ferroelectric orthorhombic hafnium dioxide, N on the O site adjacent to C on the O site, lowest formation energy configuration for each q by DFT-HSE06 (remark: the supercell may bias an open shell's anisotropy; not checked against measurements) -> ΔEf (q = 0) at a hydrostatic volume change ΔV/V0 = -1.5% 66 meV, ΔEf (q = 0) at a hydrostatic volume change ΔV/V0 = +1.5% -68 meV, change in defect formation energy at -2% biaxial strain in the (001) plane for charge state 0 650 meV, change in defect formation energy at +2% biaxial strain in the (001) plane for charge state 0 -616 meV, formation energy relative to the unstrained crystal at -1% strain under [100] uniaxial stress, defect charge 0 128 meV, formation energy relative to the unstrained crystal at +1% strain under [100] uniaxial stress, defect charge 0 -128 meV